Simulation summary

At the HSE06 level, a vanadium-on-Ti substitution in δ′-dititanium nitride (12.5% V) shows a density of states within about 0.4 eV of the Fermi level of 0.348 states/eV per atom. According to r²SCAN, the point defect Ta$_{Zr}$ in ZrAgZnSn (Pmmm) (1 in 8) has a density of states within about 0.4 eV of the Fermi level of 0.334 states/eV per atom. According to BEEF-vdW, VCuZn$_{6}$ (P4/mmm) has a density of states within about 0.4 eV of the Fermi level of 0.453 states/eV per atom. According to HSEsol, the point defect Co$_{Ni}$ in Ca$_{2}$Rh$_{3}$Ni (R$\bar{3}$m) (1 in 4) has a density of states within about 0.4 eV of the Fermi level of 0.354 states/eV per atom, a spin polarisation near the Fermi level of -31.40 %, a net spin moment of the cell of 9.384 μB and a largest spin moment on one atom of 2.067 μB. At the PBEsol level, BaLaZn$_{4}$ (P6/mmm) shows a density of states within about 0.4 eV of the Fermi level of 0.766 states/eV per atom, a shear modulus (Hill average) of 12.92 GPa, a Young's modulus (Hill average) of 35.07 GPa, an elastic constant C11 of 78.75 GPa, an elastic constant C12 of 40.90 GPa and an elastic constant C13 of 21.40 GPa. At the HSE06 level, Sc$_{9}$Al$_{3}$O$_{2}$ (P$\bar{3}$m1) shows a density of states within about 0.4 eV of the Fermi level of 0.734 states/eV per atom. According to HSE06, HfTi4C2N3 (R3m) has a density of states within about 0.4 eV of the Fermi level of 0.261 states/eV per atom. At the HSE12s level, the neutral point defect Cu$_{Sc}$ in YScCu (P4/nmm) (24-atom cell) shows a density of states within about 0.4 eV of the Fermi level of 0.905 states/eV per atom.